Calculated properties

Compound; Case; Method; Remark; Result
Ge–O bond cleavage in Ge(OH)₃-OGeH₃ (a cluster model of GeO₂) by HF in aqueous solution; 3 further explicit waters, etchant at 1 mol/L, associative path; LC-ωPBE-D3(BJ)/SMD//B3LYP-D4; this method missed its lab check; "Gibbs free energy barrier at 25 °C (largest rise from the reactants or any preceding minimum) 46.7 kJ/mol; log10 of the reaction rate per bond in 1/s from the Eyring equation at 25 °C with 1 M etchant 4.6"
Si–Ge bond cleavage in Si(GeH₃)F₂-GeH₃ (a cluster model of SiGe) by HF in aqueous solution; 3 further explicit waters, etchant at 1 mol/L, an alternative to the lowest path found, associative path; ωB97M-V/C-PCM//B3LYP-D4; "this method missed its lab check; ωB97M-V's barriers for Ge and SiGe are far above those from measured etch rates"; Gibbs free energy barrier at 25 °C (largest rise from the reactants or any preceding minimum) 82.9 kJ/mol